DFT results

At the PBEsol+DMFT level, a neutral vacancy on the cobalt sublattice (V_Co) (next to 11 Co and 1 Pt) in Co8Pt (I4/mmm, No. 139) (periodic cell with 27 atoms) shows a max. long-lived d moment (PM state) of 1.168 μB and a largest instantaneous d-shell moment m_inst of 1.747 μB.
According to r²SCAN, the (100) surface of WSi (P4/nmm) (11.0 Å film) has a surface energy per unit area of 3.24 J/m^2.
At the MGGAC level, MnNi5Ga2 (Fmmm, No. 69) shows a net spin moment of 0.71 Bohr magnetons per atom.
At the HSE06 level, a neutral vacancy on the indium sublattice (V_In) in RuIn2 (P4/mmm, No. 123) (supercell of 24 atoms, under indium-rich conditions) (remark: doubtful: it includes the strain energy of another functional's geometry) shows a defect formation enthalpy ΔHf of 2.49 eV.
According to EAM (force field), the (110) face of L10 CoNi (P4/mmm, No. 123) (3.4 Å slab) has a surface energy per unit area of 3.03 J/m^2.
According to r²SCAN, MoRu3Al2 (Cmmm, No. 65) has a density of 9.087 g/cc, an average nearest-neighbor distance of 2.593 Å, a cell parameter a of 4.277 Å, a length of lattice vector b of 12.82 Å, a c of 6.041 Å and an average nearest-neighbor distance around Mo (CN = 8) of 2.621 Å.
At the PBEsol level, Cd substituting for Li (site 1 of 2) in Li2ZnGeSe4 (Pc) (1 in 8) shows a ΔE_sub of 1.89 eV.
At the PBEsol+D3(BJ) level, ordered InSe0.5S0.5 (P63mc, No. 186) shows a calculated lowest direct band-gap energy E_dir of 0.509 eV.
According to r2SCAN+SOC, Sc substituting for Ta (site 1 of 2) in Hf3Ta2NbC6 (P3m1) (1 in 6) has a DOS within ~0.4 eV of EF of 0.240 states/eV per atom.
At the PBEsol level, the (010) surface of Cd2HgSe2Te (Cm) (4.4 Å film) shows a calculated lowest direct band-gap energy E_dir of 1.661 eV.
At the mBEEF level, a titanium dopant on a scandium site (Ti_Sc) in ScSnTe (P4/nmm, No. 129) (substitution level 1/8) (remark: doubtful: it includes the strain energy of another functional's geometry) shows a ΔE_sub of 1.25 eV.
At the r²SCAN level, a neutral Ru-on-W antisite in WRu5Al4 (P4/mmm) (40-atom cell) shows a mean radial shift ⟨Δr⟩ of the defect's first neighbours (negative if inward) of 0.016 Å and a maximum atomic displacement in the host lattice of 0.025 Å.
At the PBEsol level, the (010) surface of Ca3Ga2Ge2 (Immm) (11.1 Å film) shows a surface energy per unit area of 1.05 J/m^2.
According to MGGAC, W4AlSe8 (F-43m, No. 216) has a DOS within ~0.4 eV of EF of 0.570 states/eV per atom.
According to MACE-MPA-0 (machine-learned potential), a tin dopant on an iridium site (Sn_Ir) in A15 Mo3Ir (substitution level 1/8) has a ΔE_sub of 0.99 eV.
At the r²SCAN level, a zirconium dopant on a calcium site (Zr_Ca) in CaAl2O4 (P21/m, No. 11) (substitution level 1/4) shows a net spin magnetisation per cell of 2 μB and a maximum atom-resolved spin moment of 1.170 μB.